Computed values

A Xe atom (bonded to La of the surface) of reacted XeF2 (split into Xe (on La) and 2 × F (on La)) on bare hexagonal La2O3(0001) (coverage 0.83 per nm²) was studied in r²SCAN ΔSCF on r²SCAN+rVV10 geometries (remark: its lab check passed, but had no case like this; other products may be lower; a little less sure, as it converged slowly), where its core-level Xe 3d5/2 binding energy (from the vacuum level of the adsorbate-free surface, calibrated to one measured line) equals 676.07 eV. Within PBEsol ΔSCF on r²SCAN+rVV10 geometries, a Xe atom (bonded to Pt of the surface) of reacted XeF2 (split into Xe (on Pt) and 2 × F (on Pt)) on bare Pt(111) surface (coverage 0.94 × 10¹⁴ cm⁻²) (remark: its lab check passed, but had no case like this; other products may be lower) is found to have a core-level Xe 3d5/2 binding energy (from the Fermi level, calibrated to one measured line) of 668.69 eV.